DFT results

According to PBEsol, trigonal PbNb<sub>2</sub>S<sub>6</sub> (P-31m) (remark: without LO-TO splitting) has a top optical phonon of 369 cm⁻¹.
According to PET-OMAD-S+D3(BJ) (machine-learned potential), orthorhombic C<sub>7</sub>Br<sub>9</sub>N (Fdd2) (remark: without LO-TO splitting) has a top optical phonon of 1523 cm⁻¹.
According to PBEsol, RbTiPO5 (Pna21) (remark: without LO-TO splitting) has a top optical phonon of 1090 cm⁻¹.
At the r2SCAN level, trigonal lithium hexafluorohafnate (P-31m) (under an applied pressure of 9 GPa) (remark: without LO-TO splitting) shows a top optical phonon of 635 cm⁻¹.
According to PBEsol, CuAu-ordered GaP<sub>0.5</sub>As<sub>0.5</sub> (P-4m2) (remark: without LO-TO splitting) has a top optical phonon of 344 cm⁻¹.
At the PET-MAD-S 1.6 (machine-learned potential) level, monoclinic Li<sub>2</sub>HgSiSe<sub>3</sub>Te (Cm) (remark: without LO-TO splitting) shows a top optical phonon of 421 cm⁻¹.
According to BLYP, Sr2CaSnO (P4/mmm) (remark: without LO-TO splitting) has a top optical phonon of 261 cm⁻¹.
According to SG4, AgZn2InSe4 (Pm) (remark: without LO-TO splitting) has a top optical phonon of 232 cm⁻¹.